Computed values

compound & space group & system & functional & result \\
\hline
m-Ni₄B₃ & - & interstitial F atom & r²SCAN & Eb of one added F atom -0.71 eV; ΔV on adding one F atom 10.9 Å³; F-induced change in net cell magnetic moment (one atom added) 0.00 μ_B \\
PdPt₇ & Fm3̄m, #225 & - & r²SCAN & formation energy -0.02 eV/atom \\
Sr₇HoAl₁₆Si₁₆O₆₄ & P3̄, #147 & - & r²SCAN & crystallographic density Dx 3.17 g/cm³; E_hull (compound itself excluded from the hull) 38 meV per atom; total DOS at the Fermi energy 0.10 per eV per atom \\
La₂Rh₃Si₅ & Ibam, #72 & - & r²SCAN & formation energy -1.00 eV/atom \\